crystal  symmetry  system  theory  remark  result
ZrFe4Al8  I4/mmm  neutral Fe_{Al} (12-fold site), 26 atoms per supercell  GGA-PBEsol  -  average outward relaxation of the first-neighbor shell around the defect -0.042 Å; maximum change in position of a host atom 0.137 Å
PtNi2Cu3Al6  I4mm  -  HSE  -  bulk elastic modulus 148 GPa
ordered Cd0.125Hg0.125Zn0.75Te0.875Se0.125  Cm  -  AM05  doubtful: it includes the strain energy of another functional's geometry  mixing energy relative to CdHgZn6Te8 and CdHgZn6Se8 in the Cm structure 8.268 meV/atom
ordered Cd0.25Zn0.75S0.75Te0.25(010) slab  Cm  film thickness 7.9 Å  HSE  -  ionization energy 6.25 eV
InAl3Ga2Te3Se3  Cm  -  r2SCAN+D3(BJ)  -  average distance d_avg from Ga to the 4 nearest atoms 2.551 Å; average distance d_avg from Al to the 4 nearest atoms 2.549 Å
IrPdGe2  Pmn21  (100) surface, 3.6 Å film  HSE  -  theoretical E_g 0.00 eV
Al5BN3As3  P3m1  Te substituting for As (site 3 of 3), 1 in 12  optB88-vdW  -  average DOS within approximately ±0.4 eV of the Fermi level 0.127 states/eV per atom
RhSnTe(110) slab  P2_1/c  film thickness 8.8 Å  HISS+SOC  doubtful: it includes the strain energy of another functional's geometry  E_surf 1.19 J/m^2